Relaxed structures from a DFT study of interstitial O near the interface of amorphous HfO2 on amorphous SiO2

They can include metastable forms and reference structures, such as a clean host or a free molecule. Learned potentials proposed many of the starting structures, and made any amorphous part.

A periodic cell (Hf80O301Si70, charge +2), relaxed in HSE06:
451
Lattice="11 11 0 -11 11 0 0 0 24.3671" pbc="T T T"
Hf -3.049 7.389 0.141
O -3.966 14.728 0.096
O 6.993 14.661 0.075
Hf -2.947 18.369 0.125
Hf 3.378 10.81 0.168
Si -3.043 13.385 0.181
Si 8.011 13.399 0.187
Hf -7.784 10.802 0.291
O 0.784 19.651 0.434
O 1.223 14.262 0.534
O 1.138 3.352 0.566
O 0.968 8.714 0.788
Hf -6.725 7.615 0.866
Hf 4.381 7.594 0.909
O -4.042 12.281 0.903
O 7.106 12.263 0.977
O -1.697 2.867 1.095
Hf -0.457 4.686 1.104
O -1.711 13.805 1.054
Hf -0.395 15.616 1.099
O -4.834 8.051 1.202
Hf -0.192 21.254 1.196
O 6.291 8.076 1.257
O 1.721 11.308 1.283
O -2.086 8.738 1.392
O -9.503 11.324 1.351
O -2.251 16.821 1.4
O -1.984 19.741 1.438
O -2.33 5.865 1.512
Hf -3.811 10.117 1.463
Hf 7.32 10.092 1.503
Hf -0.193 10.642 1.457
O 3.513 9.343 1.794
O 4.049 11.954 1.826
O -7.648 9.296 1.877
O -7.087 11.911 1.905
O -2.074 11.202 1.974
O 9.2 11.197 2.035
Hf 2.306 13.155 2.029
Hf 2.288 2.296 2.108
O 0.604 6.051 2.149
O 0.672 16.833 2.264
O 3.375 6.802 2.46
O -6.739 14.369 2.497
O 3.456 17.709 2.472
O 4.225 14.39 2.56
Hf -5.352 12.949 2.714
Hf 5.713 12.96 2.684
Hf 1.442 7.879 2.752
O 5.868 10.83 2.829
O 0.1 12.331 2.827
O -5.256 10.804 2.934
O -3.624 13.995 2.935
O 0.23 20.081 2.923
O 0.007 9.328 2.978
O 7.431 14.033 3.038
Hf -1.681 1.964 3.11
O 0.355 1.957 3.097
Hf -1.808 12.915 3.12
Hf -3.133 15.953 3.061
O 2.02 4.07 3.187
O -1.1 4.231 3.238
O -1.203 15.125 3.181
Hf 1.643 18.598 3.217
Hf -3.047 5.012 3.274
O -3.561 9.179 3.309
Hf -1.768 8.365 3.384
O 7.567 9.237 3.418
Hf 3.713 10.482 3.412
O 1.472 14.406 3.371
Hf -7.358 10.49 3.509
O -5.021 16.427 3.492
Hf -1.628 19.342 3.479
Hf 3.889 5.113 3.649
O -4.968 5.536 3.672
Hf 4.071 16.136 3.69
O 2.557 12.05 3.88
O -8.432 12.141 3.964
Hf 0.529 5.174 4.198
O -0.072 7.209 4.243
O 2.448 8.93 4.218
O -2.724 17.683 4.228
O 8.218 11.671 4.35
Hf 0.394 15.938 4.277
O -2.652 6.734 4.371
O -2.873 11.619 4.368
O -0.1 18.053 4.375
O -8.288 8.755 4.473
O 5.357 12.432 4.64
O 2.201 16.946 4.574
O -5.639 12.715 4.673
Hf 6.615 10.353 4.802
O 2.28 6.154 4.875
Hf -4.402 10.147 4.861
O 4.677 9.736 4.989
Hf 1.122 12.947 4.979
Hf 1.081 1.89 5.096
O -1.005 13.325 5.134
O -1.024 2.284 5.223
O 4.741 6.721 5.207
O -6.39 10.19 5.219
O -1.743 9.143 5.301
O 3.937 14.863 5.294
O -3.388 15.4 5.365
O -1.552 20.044 5.371
O 4.032 4.097 5.456
O -3.285 4.479 5.472
O -4.886 8.201 5.479
Hf -4.343 17.229 5.515
O 1.249 3.844 5.63
O 4.484 17.284 5.563
Hf -4.436 6.263 5.743
O 0.275 11.169 5.701
Hf 3.54 8.2 5.802
O 6.696 8.396 5.842
O -10.706 11.144 5.782
O 1.315 14.836 5.785
O -0.723 5.36 5.919
O -0.791 16.221 5.964
Hf -1.147 7.325 6.123
Hf -6.913 8.375 6.135
Hf -1.819 11.316 6.058
Hf 9.196 11.424 6.122
Hf -1.105 18.222 6.226
Hf 4.427 13.192 6.327
Hf -6.531 13.251 6.366
Hf -1.966 14.614 6.536
Hf -1.8 3.683 6.568
O 7.291 10.825 6.634
O 2.433 12.613 6.602
Hf 2.756 16.132 6.564
Hf 2.595 5.024 6.662
O -3.718 10.649 6.699
O -8.548 12.708 6.677
O -2.863 17.56 7.009
O -2.876 6.815 7.068
O 0.507 8.022 7.07
O -2.624 12.82 7.132
O 6.492 8.496 7.211
O 2.768 9.643 7.233
Hf 0.802 10.081 7.247
O 8.408 12.926 7.209
O 0.488 18.954 7.154
Hf 0.754 20.992 7.342
O 3.159 6.877 7.393
O -8.275 9.711 7.383
O 4.895 11.508 7.43
O 3.153 17.995 7.438
O 5.085 8.551 7.507
O -6.125 11.585 7.547
O -5.069 13.89 7.628
O 5.888 13.861 7.576
O -1.191 10.31 7.765
O 9.734 10.355 7.803
O -5.946 8.743 7.894
O 3.432 14.657 7.909
O 0.069 3.088 7.984
O 3.398 3.664 8.034
O -5.128 5.782 8.037
O 0.018 14.014 7.998
O 1.275 16.461 8.025
O 1.178 5.503 8.059
O -5.197 16.724 8.145
Hf -4.234 11.967 8.231
Hf 6.77 12.039 8.224
O -2.137 4.288 8.471
Hf 1.819 13.254 8.491
O -2.188 15.207 8.467
Hf 1.831 2.196 8.592
O -10.157 11.447 8.746
O 0.931 11.437 8.707
Hf 1.673 7.386 8.771
Hf 1.707 18.361 8.815
Hf -3.172 6.048 8.945
Hf 4.01 10.399 8.872
Hf -3.21 16.976 8.934
Hf -6.97 10.325 8.956
Hf 5.114 15.008 9.233
Hf -0.18 15.598 9.226
Hf -0.188 4.61 9.309
O -1.186 6.482 9.32
Hf 4.907 7.29 9.301
Hf -6.078 7.363 9.336
Hf -5.882 14.984 9.277
O -1.211 17.46 9.251
O 3.284 8.503 9.458
O 6.029 10.338 9.462
O 3.356 12.248 9.466
O 0.415 19.918 9.526
O 0.472 8.903 9.55
O -4.898 10.43 9.58
O -2.561 12.105 9.636
O -7.667 12.235 9.55
O -7.8 8.458 9.675
Hf -0.917 10.818 9.737
O 8.389 12.115 9.661
O -4.051 7.599 9.796
O 6.914 7.578 9.757
Hf 10.039 10.821 9.777
O 3.826 16.761 9.905
O 3.816 5.802 9.99
O 5.961 13.186 10.027
O -5.033 13.186 10.078
O -4.113 4.61 10.154
O -4.097 15.598 10.21
O 1.37 3.512 10.328
O 1.393 14.513 10.261
O 1.117 6.275 10.502
O 1.083 17.247 10.501
O 9.033 9.248 10.641
Hf -3.022 13.883 10.597
Hf 7.959 13.9 10.616
O -1.906 9.271 10.653
O -1.177 3.667 10.931
Hf -0.563 7.678 10.915
O -1.156 14.685 10.88
Hf -0.598 18.665 10.873
Hf -3.931 9.344 10.993
Hf 7.013 9.312 10.964
O -7.019 14.625 11.041
O 3.991 14.612 10.983
O -0.158 11.9 11.139
O -0.233 0.91 11.196
O 3.907 10.556 11.226
O -5.858 8.319 11.286
O 5.095 8.291 11.268
O -7.089 10.561 11.281
Hf -6.802 12.646 11.431
Hf 4.171 12.641 11.397
Hf 2.592 5.053 11.505
Hf 2.606 16.046 11.46
O -2.004 6.628 11.884
Hf 0.272 13.615 11.897
O -2.024 17.64 11.881
Hf 0.271 2.601 11.966
O -3.655 10.882 12.149
O 7.262 10.893 12.075
Si -6.8 9.28 12.219
Si 4.184 9.287 12.191
O 2.364 12.875 12.339
O -8.636 12.876 12.375
O -3.132 13.413 12.455
O 7.808 13.418 12.461
O 0.35 18.941 12.544
O 0.378 7.846 12.601
O -5.553 12.546 12.926
O 5.395 12.543 12.908
O 1.056 15.347 12.949
O 1.014 4.351 13.022
O 3.481 5.91 13.032
O -3.711 8.191 12.96
O 7.257 8.2 12.955
O -8.045 8.67 13.042
O 2.915 8.707 12.995
Si 6.956 12.154 13.034
O 3.512 16.865 13.007
Si -3.99 12.166 13.058
Si -2.593 7.023 13.309
Si -2.596 18.058 13.308
O -5.759 9.713 13.416
O 5.224 9.717 13.389
O 0.344 1.904 13.838
Si 1.833 12.427 13.847
O 0.318 12.938 13.777
Si -9.133 12.409 13.886
O -9.005 10.838 14.004
O 1.92 10.853 13.965
O -3.288 5.811 14.108
Si -4.803 8.638 14.138
Si 6.177 8.66 14.146
O -3.273 16.865 14.146
Si 0.066 18.634 14.094
Si 0.062 7.593 14.154
O -1.332 15.177 14.232
O -1.544 7.76 14.302
O -1.538 18.812 14.278
O -1.336 4.164 14.387
Si 4.326 6.05 14.396
O -5.601 7.272 14.37
O 5.368 7.311 14.434
Si -8.674 9.336 14.397
Si 2.282 9.359 14.357
Si 0.26 15.581 14.402
Si 4.357 17.012 14.374
Si 0.259 4.57 14.498
O 7.433 11.85 14.54
O -3.535 11.879 14.574
O -5.92 15.629 14.606
O 5.072 15.574 14.62
O 0.447 17.164 14.593
O 0.446 6.148 14.721
O 0.96 8.661 14.946
O -8.164 13.122 14.935
O 2.793 13.14 14.902
O 0.978 19.65 14.936
Si -2.572 15.769 15.12
Si -2.623 4.786 15.182
O -3.917 9.34 15.287
O 7.083 9.359 15.287
O 3.38 9.338 15.532
O -7.606 9.308 15.603
Si 7.728 10.821 15.727
O -3.755 14.831 15.732
O -3.779 3.796 15.768
O 3.462 6.292 15.759
Si -3.357 10.821 15.756
O 0.722 14.919 15.796
O 3.553 17.31 15.764
O 0.756 3.891 15.872
Si -5.367 14.938 15.968
Si 5.601 14.868 15.989
O 9.29 10.925 16.175
O -1.836 10.899 16.32
O 4.93 13.416 16.289
O -5.997 13.478 16.271
O -2.019 5.62 16.425
Si -7.528 12.997 16.413
Si 3.369 12.991 16.403
O -1.836 16.447 16.383
O 0.253 12.487 16.828
O 0.39 1.423 16.851
O 3.03 11.515 16.936
Si 3.373 9.955 17.023
O -4.286 11.237 16.999
O -7.751 11.516 16.978
Si -7.62 9.93 17.092
O 6.97 11.246 17.075
Si 0.871 13.984 17.103
Si 0.97 2.932 17.151
Si 4.164 6.194 17.223
O -5.915 15.848 17.212
O 5.066 15.768 17.24
Si 4.328 17.219 17.196
O 2.571 2.918 17.393
O -5.423 7.236 17.368
Si 10.073 11.647 17.412
O 2.47 13.934 17.367
O 5.211 7.388 17.526
Si -1.017 11.702 17.472
O 4.829 9.912 17.612
O -6.238 9.67 17.824
Si -2.113 16.741 17.938
Si -2.002 5.755 18.024
O -8.684 9.14 18.013
O 2.433 9.063 17.977
O -3.472 17.533 18.073
O -1.767 1.785 18.233
Si -4.845 10.336 18.193
Si 6.214 10.375 18.181
O -1.889 12.85 18.24
O 3.266 17.611 18.344
O 3.038 6.438 18.364
O 0.254 3.419 18.523
O -0.66 6.519 18.491
O -3.91 9.063 18.532
O 10.413 10.535 18.541
O 0.127 14.513 18.45
O -0.907 17.626 18.499
O -3.214 6.593 18.592
Si -4.467 7.544 18.636
Si 6.409 7.507 18.602
O 6.99 9.015 18.594
O -0.596 10.665 18.643
O -2.19 4.308 18.691
O -2.316 15.38 18.769
Si -1.242 3.081 19.062
Si 2.634 7.869 19.057
Si -1.34 14.144 19.059
Si 2.597 18.918 19.05
O -5.016 11.268 19.476
O 6.005 11.289 19.474
O 1.216 18.465 19.664
O 1.26 7.673 19.827
Si -0.28 7.264 19.868
Si -0.339 18.228 19.868
O -5.184 7.241 20.05
O 5.957 7.062 20.098
Si -1.107 10.221 20.115
Si 9.944 10.225 20.059
O 3.724 8.353 20.17
O -1.129 8.612 20.163
O -7.472 8.441 20.284
O -1.048 19.63 20.267
O 8.469 10.792 20.372
O -2.576 10.791 20.462
Si 7.063 11.522 20.648
O -1.318 2.897 20.685
Si -3.994 11.525 20.678
O -1.355 13.901 20.675
O -3.82 13.114 20.796
O 7.228 13.105 20.808
O -0.513 6.233 21.102
Si 4.771 7.535 21.096
Si -6.344 7.611 21.099
O 10.962 10.966 21.088
O -0.568 17.165 21.077
O -0.087 10.838 21.221
Si -2.633 2.882 21.634
Si -2.672 13.876 21.627
O 3.949 6.294 21.729
O 3.927 17.289 21.682
O -3.215 4.335 22.023
O 6.407 10.95 21.993
O -4.714 10.988 22.008
O -3.21 15.346 22.019
O 5.456 8.488 22.242
O -5.65 8.514 22.272
O 1.04 18.526 22.503
O 0.986 1.9 22.609
Si -10.572 11.364 22.57
O 1.004 12.838 22.592
Si -0.321 17.585 22.621
Si -0.425 6.638 22.659
Si 0.424 11.312 22.66
O 2.571 15.121 22.729
O -5.805 15.23 22.685
O 5.166 15.22 22.667
O 2.581 4.141 22.799
O 0.932 7.571 22.769
Si 3.85 16.154 22.843
Si 3.877 5.152 22.889
O -9.278 10.319 22.932
Si 6.185 9.732 22.984
Si -4.952 9.777 23.008
O -2.498 13.065 23.04
O -1.68 7.49 23.128
O 1.716 10.265 23.056
O 8.573 13.089 23.057
Si -4.351 4.616 23.154
Si -4.324 15.649 23.162
O -1.547 18.454 23.158
Si 1.605 19.684 23.436
Si 1.922 2.856 23.54
Si 1.978 13.809 23.47
O -4.286 6.136 23.603
O -4.245 17.184 23.585
O -0.336 5.364 23.66
Si 1.62 8.678 23.664
O 10.406 10.998 23.736
O -0.173 16.351 23.665
O -7.831 8.646 23.823
O 3.222 8.593 23.849
O -3.59 9.381 23.795
O 7.539 9.355 23.797
O -0.553 11.033 23.883
O 3.133 12.832 24.061
O 5.303 10.306 24.23
O -7.982 12.871 24.22
O 3.947 5.918 24.303
O -5.835 10.333 24.269
O 3.87 16.932 24.254

A periodic cell (Hf80O301Si70, charge +1, net moment 1 μB), relaxed in HSE06:
451
Lattice="11 11 0 -11 11 0 0 0 24.3671" pbc="T T T"
O 7.013 14.689 0.045
Hf -2.978 7.371 0.142
O -3.97 14.69 0.079
Hf -2.969 18.352 0.121
Hf -7.734 10.757 0.245
Hf 3.341 10.78 0.219
Si -3.02 13.371 0.181
Si 7.98 13.388 0.16
O 0.753 19.681 0.441
O 1.17 3.282 0.571
O 0.826 8.769 0.595
O 1.197 14.279 0.56
Hf -6.687 7.609 0.891
Hf 4.333 7.603 0.905
O -3.989 12.257 0.923
O 7.039 12.274 0.934
O -1.702 2.83 1.047
Hf -0.412 4.662 1.133
O -1.704 13.808 1.069
Hf -0.404 15.633 1.137
O -4.779 8.017 1.214
O 6.249 8.032 1.203
Hf -0.222 21.285 1.232
O -9.447 11.257 1.27
O 1.68 11.274 1.297
O -1.99 8.715 1.409
Hf -0.156 10.443 1.404
O -1.962 19.72 1.376
O -2.286 5.843 1.501
Hf -3.741 10.092 1.485
Hf 7.269 10.101 1.459
O -2.277 16.835 1.465
O -7.606 9.278 1.879
O 3.499 9.309 1.861
O 9.064 11.157 1.935
O -7.062 11.878 1.892
O 4.009 11.923 1.865
O -1.996 11.147 1.98
Hf -8.806 13.1 2.078
Hf 2.246 13.126 2.058
O 0.653 5.89 2.289
O 0.642 16.879 2.296
O 3.43 6.716 2.479
O -6.829 14.371 2.507
O 4.169 14.402 2.528
O 3.448 17.709 2.477
Hf -5.364 12.949 2.691
Hf 5.662 12.978 2.695
O -5.182 10.797 2.929
O 5.848 10.815 2.919
O 0.149 12.375 2.892
O 0.214 20.096 2.925
O 0.207 1.547 2.99
Hf -1.733 1.918 3.032
O 0.187 9.142 3.006
O -3.639 14.003 2.953
O 7.392 14.035 2.97
Hf -1.767 12.885 3.095
O -1.161 4.133 3.211
Hf -3.081 4.981 3.227
Hf 1.622 7.647 3.223
O -1.196 15.133 3.212
Hf -3.115 15.954 3.167
Hf 1.643 18.624 3.238
O -3.471 9.145 3.309
O 7.565 9.168 3.276
O 1.626 3.531 3.426
Hf -1.674 8.298 3.414
O 1.488 14.459 3.4
Hf -1.65 19.284 3.392
Hf -7.292 10.457 3.511
Hf 3.724 10.482 3.485
O -5.047 16.49 3.589
Hf 3.964 5.061 3.658
O -4.999 5.508 3.65
Hf 4.028 16.105 3.681
O -8.477 11.997 3.947
O 2.549 12.04 3.91
Hf 0.401 5.001 4.32
O -2.648 6.678 4.347
O 8.191 11.63 4.305
Hf 0.373 15.998 4.325
O -2.679 17.679 4.282
O -0.082 7.112 4.404
O 2.752 8.788 4.446
O -2.825 11.599 4.364
O -0.09 18.121 4.42
O -8.247 8.763 4.483
O 2.19 6.004 4.612
O -5.666 12.696 4.631
O 5.362 12.707 4.623
O 2.195 16.978 4.588
Hf 6.663 10.101 4.818
Hf -4.328 10.113 4.851
Hf 1.105 1.989 4.997
Hf 1.121 12.988 4.984
O -1.02 2.324 5.174
O -6.316 10.176 5.223
O 4.685 10.185 5.198
O -1.006 13.338 5.156
O 3.886 3.903 5.345
O -1.722 9.096 5.319
O 3.882 14.895 5.319
O -1.711 20.13 5.272
O 6.153 8.193 5.42
O -3.359 15.418 5.366
O -3.326 4.43 5.461
O -4.843 8.18 5.462
O 4.49 6.304 5.563
Hf -4.456 17.232 5.594
O 4.498 17.292 5.575
Hf -4.431 6.228 5.703
O 0.285 11.183 5.683
O 1.27 3.875 5.821
O -10.748 11.161 5.788
O 1.27 14.888 5.812
O -0.808 5.303 6.022
Hf 9.181 11.391 5.959
O -0.827 16.316 6.025
Hf -6.854 8.364 6.124
Hf 4.124 8.38 6.12
Hf -1.798 11.358 6.078
Hf -1.158 7.311 6.218
Hf -1.202 18.33 6.234
Hf -6.557 13.204 6.343
Hf 4.459 13.214 6.333
Hf -1.938 14.643 6.536
Hf -1.883 3.632 6.607
Hf 2.753 5.171 6.587
O 7.329 10.694 6.641
O -8.594 12.632 6.64
O 2.436 12.655 6.608
Hf 2.75 16.157 6.575
O -3.701 10.67 6.697
O -2.991 17.677 7.014
O -2.93 6.791 7.073
O 0.471 8.061 7.132
O -2.624 12.853 7.143
O 0.486 19.06 7.104
Hf 0.841 10.101 7.223
O 8.456 12.805 7.189
O 2.793 9.728 7.331
Hf 0.897 21.057 7.295
O 3.157 7.033 7.44
O -8.211 9.767 7.354
O 3.142 18.033 7.428
O 4.923 11.572 7.521
O -6.124 11.589 7.572
O -5.092 13.903 7.583
O 5.944 13.894 7.573
O 9.611 10.053 7.833
O -1.175 10.339 7.761
O -5.928 8.743 7.897
O 5.093 8.747 7.882
O 3.444 14.693 7.927
O -1.978 19.882 7.868
O 0.014 3.111 8.017
O 3.398 3.675 7.96
O 1.266 5.526 8.033
O 0.028 14.041 8.011
O 1.264 16.507 8.028
O -5.154 5.778 8.083
O -5.206 16.762 8.145
Hf -4.223 11.995 8.225
Hf 6.781 12.008 8.232
Hf 1.814 2.277 8.492
O -2.198 4.256 8.518
Hf 1.845 13.252 8.498
O -2.186 15.254 8.457
O -10.397 11.536 8.625
O 0.92 11.46 8.697
Hf 1.681 7.429 8.791
Hf 1.685 18.397 8.791
Hf 4.046 10.343 8.928
Hf -3.221 17.014 8.937
Hf -3.197 6.053 8.966
Hf -6.927 10.336 8.981
Hf -5.888 15.017 9.241
Hf 5.128 15.017 9.225
Hf -0.179 15.623 9.217
O -1.209 17.5 9.239
Hf -0.16 4.664 9.268
O -1.195 6.515 9.254
Hf -6.091 7.367 9.342
Hf 4.914 7.373 9.33
O -7.807 12.201 9.529
O 3.363 12.284 9.491
O 0.435 19.987 9.527
O -7.813 8.49 9.649
O 3.198 8.503 9.646
O 0.432 8.945 9.601
O -4.887 10.446 9.583
O 6.136 10.458 9.566
O -2.573 12.118 9.641
Hf -0.888 10.805 9.732
O 8.497 12.145 9.675
O -4.065 7.617 9.802
O 6.948 7.596 9.806
O 3.788 5.807 9.945
Hf 10.111 10.905 9.936
O 3.798 16.79 9.914
O -5.067 13.192 10.04
O 6.015 13.217 10.016
O -4.128 4.654 10.207
O -4.108 15.6 10.187
O 1.389 3.554 10.31
O 1.396 14.552 10.27
O 1.074 6.272 10.488
O 1.082 17.291 10.496
Hf -3.026 13.891 10.591
Hf 7.981 13.954 10.591
O -1.922 9.282 10.668
O 9.09 9.294 10.7
O -1.138 3.701 10.917
Hf -0.581 7.679 10.903
O -1.168 14.698 10.875
Hf -0.582 18.684 10.879
Hf -3.93 9.357 10.997
Hf 7.061 9.351 10.989
O -7.019 14.64 11
O 4.011 14.642 10.993
O -0.167 11.927 11.131
O 3.923 10.589 11.243
O -0.131 0.882 11.346
O -5.877 8.337 11.285
O 5.134 8.343 11.277
O -7.078 10.584 11.275
Hf -6.826 12.671 11.396
Hf 4.189 12.67 11.392
Hf 2.617 5.099 11.453
Hf 2.609 16.068 11.452
O -2.045 6.622 11.846
Hf 0.277 13.639 11.881
O -2 17.658 11.891
Hf 0.304 2.687 11.97
Si -6.804 9.303 12.221
Si 4.188 9.312 12.194
O -3.677 10.892 12.165
O 7.355 10.893 12.153
O 2.377 12.897 12.338
O -8.622 12.926 12.393
O 7.863 13.439 12.44
O -3.173 13.43 12.45
O 0.371 7.794 12.592
O 0.357 18.953 12.558
O -5.591 12.56 12.9
O 5.448 12.564 12.883
O 1.055 15.367 12.946
O 1.001 4.392 13.038
O 3.511 5.927 13.006
O -3.729 8.192 12.952
O 7.267 8.208 12.969
O -8.06 8.713 13.039
O 2.912 8.719 12.978
Si 7.009 12.189 13.042
O 3.502 16.89 13.018
Si -4.028 12.182 13.055
Si -2.616 7.011 13.281
Si -2.586 18.069 13.315
O -5.767 9.726 13.422
O 5.222 9.736 13.401
Si 1.831 12.437 13.832
O 0.322 12.963 13.765
O 0.356 1.994 13.856
O 1.891 10.86 13.934
Si -9.142 12.441 13.892
O -9.082 10.862 13.977
O -3.308 5.801 14.085
Si 0.047 7.576 14.146
Si -4.808 8.648 14.137
Si 6.188 8.686 14.149
O -3.264 16.871 14.145
Si 0.069 18.638 14.105
O -1.326 15.181 14.227
O -1.561 7.741 14.272
Si 2.256 9.368 14.329
O -1.532 18.817 14.294
O -1.346 4.181 14.429
Si 4.343 6.065 14.378
O -5.608 7.286 14.383
O 5.38 7.332 14.444
Si -8.702 9.376 14.39
Si 0.266 15.587 14.399
Si 4.345 17.028 14.384
Si 0.253 4.575 14.525
O -3.591 11.905 14.582
O 7.448 11.922 14.573
O -5.903 15.642 14.592
O 5.052 15.585 14.633
O 0.45 17.169 14.605
O 0.434 6.154 14.767
O 0.93 8.674 14.914
O 2.793 13.121 14.905
O -8.151 13.09 14.96
O 0.978 19.656 14.95
Si -2.562 15.775 15.117
Si -2.646 4.809 15.192
O -3.919 9.355 15.28
O 7.099 9.402 15.276
O 3.347 9.348 15.507
O -7.629 9.377 15.591
O 3.472 6.294 15.741
Si 7.757 10.856 15.724
O -3.744 14.834 15.725
O -3.797 3.816 15.781
Si -3.371 10.839 15.751
O 0.727 14.92 15.792
O 3.55 17.333 15.779
O 0.761 3.895 15.897
Si -5.354 14.946 15.953
Si 5.583 14.87 15.996
O 9.33 10.933 16.15
O -1.841 10.919 16.291
O 4.928 13.41 16.288
O -5.979 13.486 16.262
O -2.078 5.676 16.43
Si -7.505 13.002 16.433
Si 3.368 12.983 16.407
O -1.825 16.444 16.384
O 0.254 12.485 16.82
O 0.429 1.411 16.869
Si 3.39 9.953 16.997
O -4.276 11.229 17.021
O -7.702 11.537 17.046
O 3.033 11.512 16.956
Si -7.612 9.945 17.099
O 7.037 11.254 17.103
Si 0.87 13.982 17.097
Si 0.991 2.929 17.167
Si 4.167 6.189 17.208
O -5.905 15.851 17.198
Si 4.324 17.219 17.209
O 5.029 15.751 17.253
O 2.594 2.935 17.401
O -5.396 7.197 17.378
Si 10.097 11.637 17.406
O 2.468 13.931 17.366
O 5.206 7.383 17.536
O 4.883 9.914 17.491
Si -1.019 11.698 17.458
O -6.218 9.627 17.79
Si -2.109 16.733 17.938
Si -2.011 5.758 18.033
O 2.477 9.058 17.971
O -8.675 9.159 18.023
O -3.468 17.526 18.062
O -1.748 1.78 18.209
Si -4.84 10.306 18.196
Si 6.231 10.365 18.156
O -1.889 12.844 18.23
O 3.033 6.42 18.343
O 0.124 14.509 18.442
O 3.273 17.632 18.359
O 0.276 3.404 18.543
O -0.667 6.52 18.49
O -3.9 9.035 18.534
O 10.403 10.522 18.543
O -0.902 17.611 18.509
Si 6.412 7.495 18.603
O 6.991 9.002 18.587
O -0.605 10.649 18.622
O -2.171 4.291 18.656
O -3.214 6.563 18.668
Si -4.463 7.52 18.659
O -2.32 15.37 18.764
Si 2.646 7.852 19.041
Si -1.23 3.067 19.052
Si -1.342 14.135 19.052
Si 2.599 18.937 19.065
O -5.035 11.217 19.493
O 5.971 11.25 19.461
O 1.213 18.484 19.668
O 1.266 7.664 19.793
Si -0.271 7.25 19.873
Si -0.339 18.221 19.878
O 5.972 7.051 20.103
O -5.206 7.237 20.061
Si -1.098 10.218 20.108
Si 9.923 10.213 20.061
O 3.735 8.328 20.154
O -1.102 8.609 20.177
O -7.474 8.457 20.303
O -1.065 19.617 20.266
O -2.581 10.76 20.436
O 8.441 10.773 20.363
Si 7.029 11.496 20.637
O -1.333 2.866 20.668
Si -3.994 11.49 20.678
O -1.357 13.883 20.665
O -3.816 13.077 20.794
O 7.202 13.082 20.774
O -0.497 6.207 21.098
Si 4.772 7.511 21.092
Si -6.355 7.613 21.118
O 10.937 10.95 21.094
O -0.552 17.153 21.083
O -0.103 10.883 21.205
Si -2.657 2.853 21.606
Si -2.67 13.848 21.622
O 3.952 6.26 21.703
O 3.901 17.301 21.699
O -3.211 4.319 21.976
O 6.364 10.931 21.982
O -4.683 10.956 22.025
O -3.223 15.312 21.997
O 5.425 8.469 22.248
O -5.636 8.498 22.29
O 1.031 18.509 22.532
O 0.997 1.882 22.587
O 1.014 7.557 22.649
Si -10.564 11.347 22.568
Si 0.435 11.347 22.645
O 1.001 12.882 22.586
O 5.188 15.248 22.639
Si -0.338 17.579 22.633
Si -0.347 6.625 22.656
O -5.816 15.205 22.689
O 2.584 4.116 22.797
O 2.587 15.127 22.775
Si 3.87 5.137 22.882
O -9.27 10.292 22.905
Si 3.864 16.16 22.859
Si -4.901 9.74 23.025
Si 6.15 9.719 22.985
O 1.745 10.309 22.971
O -2.477 13.051 23.039
O 8.527 13.057 23.026
Si -4.324 4.635 23.12
O -1.602 7.476 23.138
Si -4.328 15.617 23.149
O -1.58 18.44 23.134
Si 1.95 2.813 23.526
Si 1.967 13.819 23.506
Si 1.589 19.678 23.457
O -4.218 6.156 23.555
Si 1.596 8.713 23.572
O -4.236 17.148 23.56
O -0.232 5.382 23.697
O -0.203 16.355 23.694
O -7.838 8.626 23.843
O 7.514 9.34 23.775
O -3.531 9.352 23.802
O 10.427 11.012 23.751
O 3.193 8.633 23.86
O -0.525 11.066 23.881
O 3.094 12.823 24.116
O -7.946 12.805 24.155
O 3.922 5.928 24.28
O -5.779 10.284 24.29
O 5.289 10.293 24.25
O 3.925 16.932 24.27
